Calculated properties

compound	system	theory	remark	molecular adsorption energy, E(surface + molecule) − E(surface) − E(molecule) [eV]
amorphous SiO2 with 4.1 OH/nm²	methoxo(methyl)bis(methylcyclopentadienyl)hafnium adsorbed on a full inhibitor layer of bis(dimethylamino)dimethylsilane (bound by SiMe2(NMe2)2 + H* → SiC4H12N* + C2H7N; 2.1 per nm²), less one molecule per cell,, slab cell with a surface area of 1.45 nm²	HSE06-D3(BJ)//r²SCAN+rVV10	not checked against measurements; one patch of a glass that a learned potential made; the reference layer relaxed to a lower form; the slab has a lower form	-1.03